| compound | space group | case | method | remark | result |
|---|---|---|---|---|---|
| beta-Ga2O3 | C2/m | Br on O's site, threefold (two octahedral Ga neighbors) O site, charge +1, no free-carrier scattering, 1e20 defects/cm³ | r²SCAN + T-matrix and Boltzmann transport | this method missed its lab check on dopants that give free carriers; the defect's scattering is probably a little low; the longest shear waves are probably too slow | mean phonon scattering rate at 1 THz due solely to defect-induced IFC changes 0.31 ns⁻¹ |
| wurtzite BeO | P63mc | P on Be's site, charge +1, no free-carrier scattering, 1e20 defects/cm³ | HSE06 (partly with r²SCAN force constants) + T-matrix and Boltzmann transport | the same calculation in r2SCAN missed its lab check on dopants that give free carriers; the defect's scattering is probably a little low; from a small supercell, whose images affect the defect strongly | mean phonon scattering rate at 3 THz due solely to defect-induced IFC changes 62 ns⁻¹; mean phonon scattering rate at 4 THz due solely to defect-induced IFC changes 290 ns⁻¹; mean phonon scattering rate at 6 THz due solely to defect-induced IFC changes 86 ns⁻¹; mean phonon scattering rate at 8 THz due solely to defect-induced IFC changes 110 ns⁻¹; mean phonon scattering rate at 12 THz due solely to defect-induced IFC changes 150 ns⁻¹; mean phonon scattering rate at 16 THz due solely to defect-induced IFC changes 180 ns⁻¹ |
| wurtzite ZnO | P63mc | interstitial Fe, charge +2, 4 unpaired electrons, no free-carrier scattering, 1e20 defects/cm³ | PBEsol (partly with r²SCAN force constants) + T-matrix and Boltzmann transport | the same calculation in r2SCAN missed its lab check on dopants that give free carriers; the defect's scattering is probably a little low; leaves out scattering by the defect's spin or reorientation; sensitive to a small gap between the defect's levels | mean phonon scattering rate at 1.5 THz due solely to defect-induced IFC changes 18 ns⁻¹; mean phonon scattering rate at 2 THz due solely to defect-induced IFC changes 42 ns⁻¹; mean phonon scattering rate at 3 THz due solely to defect-induced IFC changes 88 ns⁻¹; mean phonon scattering rate at 4 THz due solely to defect-induced IFC changes 93 ns⁻¹ |
| indium phosphide InP | - | B_P, 1×10^20 uncharged defects per cm³, each with 2 unpaired electrons | HSE06 (partly with r²SCAN force constants) + T-matrix and Boltzmann transport | the same calculation in r2SCAN missed its lab check; leaves out scattering by the defect's spin or reorientation; rough, as its electronic state depends on the k-points | mean phonon scattering rate at 0.5 THz due solely to defect-induced IFC changes 10 ns⁻¹; mean phonon scattering rate at 1 THz due solely to defect-induced IFC changes 71 ns⁻¹; mean phonon scattering rate at 1.5 THz due solely to defect-induced IFC changes 35 ns⁻¹; mean phonon scattering rate at 2 THz due solely to defect-induced IFC changes 46 ns⁻¹; mean phonon scattering rate at 3 THz due solely to defect-induced IFC changes 51 ns⁻¹ |
| monoclinic HfO2 | - | P_i, q = +3, n_def = 1 × 10²⁰ cm⁻³, no scattering by free carriers | PBEsol (partly with r²SCAN force constants) + T-matrix and Boltzmann transport | the same calculation in r2SCAN missed its lab check on dopants that give free carriers; the defect's scattering is probably a little low; the host's anharmonic force constants fit less well than usual | mean phonon scattering rate at 1.5 THz due solely to defect-induced IFC changes 7.3 ns⁻¹; mean phonon scattering rate at 2 THz due solely to defect-induced IFC changes 26 ns⁻¹; mean phonon scattering rate at 3 THz due solely to defect-induced IFC changes 110 ns⁻¹; mean phonon scattering rate at 4 THz due solely to defect-induced IFC changes 140 ns⁻¹; mean phonon scattering rate at 6 THz due solely to defect-induced IFC changes 160 ns⁻¹; mean phonon scattering rate at 8 THz due solely to defect-induced IFC changes 190 ns⁻¹ |
| zinc indium gallium oxide ZnInGaO4 | R3m, #160 | Be_In, ordered model, q = -1, Be relaxed off-site, without phonon–carrier scattering, n_def = 1×10²⁰ cm⁻³ | r²SCAN + T-matrix and Boltzmann transport | this method missed its lab check on dopants that give free carriers; the defect's scattering is probably a little low; the real, disordered material conducts heat much less well | mean phonon scattering rate at 1 THz due solely to defect-induced IFC changes 0.33 ns⁻¹; mean phonon scattering rate at 1.5 THz due solely to defect-induced IFC changes 1.9 ns⁻¹ |
| zinc-blende BP | F-43m | Mo on B's site, neutral, 1 unpaired electron, 1e20 defects/cm³ | r²SCAN + T-matrix and Boltzmann transport | this method missed its lab check; leaves out scattering by the defect's spin or reorientation; rough, as its electronic state depends on the k-points | mean phonon scattering rate at 1.5 THz due solely to defect-induced IFC changes 0.14 ns⁻¹; mean phonon scattering rate at 2 THz due solely to defect-induced IFC changes 0.46 ns⁻¹; mean phonon scattering rate at 3 THz due solely to defect-induced IFC changes 2.4 ns⁻¹; mean phonon scattering rate at 4 THz due solely to defect-induced IFC changes 8.9 ns⁻¹; mean phonon scattering rate at 6 THz due solely to defect-induced IFC changes 210 ns⁻¹; mean phonon scattering rate at 8 THz due solely to defect-induced IFC changes 170 ns⁻¹ |
| gallium arsenide GaAs | - | Zn_i, q = +1, 1 unpaired spin, defect density 1e20 cm⁻³, without phonon-carrier scattering | PBEsol (partly with r²SCAN force constants) + T-matrix and Boltzmann transport | the same calculation in r2SCAN missed its lab check on dopants that give free carriers; the defect's scattering is probably a little low; leaves out scattering by the defect's spin or reorientation; from a small supercell, whose images affect the defect strongly | mean phonon scattering rate at 0.5 THz due solely to defect-induced IFC changes 0.022 ns⁻¹; mean phonon scattering rate at 1 THz due solely to defect-induced IFC changes 0.44 ns⁻¹; mean phonon scattering rate at 1.5 THz due solely to defect-induced IFC changes 9.0 ns⁻¹; mean phonon scattering rate at 2 THz due solely to defect-induced IFC changes 33 ns⁻¹; mean phonon scattering rate at 3 THz due solely to defect-induced IFC changes 36 ns⁻¹; mean phonon scattering rate at 4 THz due solely to defect-induced IFC changes 88 ns⁻¹ |